At the r²SCAN+rVV10 level, the reaction HCl(g) → Cl* + H* (dissociative adsorption; Cl goes to the In adatom and H to the In rest atom) at an adatom and the nearest rest atom (bare In and bare In) on clean InN(0001)-(2×2) with In adatoms (1.30 nm² surface cell) (remark: its electronic state is in doubt; the path was followed in a higher electronic state) shows a new Cl-In bond length in the product of 2.36 Å and a new H-In bond length in the product of 1.86 Å.